Computed values

crystal	symmetry	system	theory	result
B2NSb	P-3m1	-	LAK	average DOS within approximately ±0.2 eV of the Fermi level 0.246 states/eV per atom
Ta₂O₅	Cmmm	-	r2SCAN	ΔE relative to Pmm2 -27.97 meV atom⁻¹
ordered In₀.₅Ga₀.₅Sb	P3m1	ε_biax = -1% in the (0001) plane	PBEsol	cell volume per atom 30.9 Å³/atom
Hg₅Sb	R32	-	PBE	average DOS within approximately ±0.2 eV of the Fermi level 0.397 states/eV per atom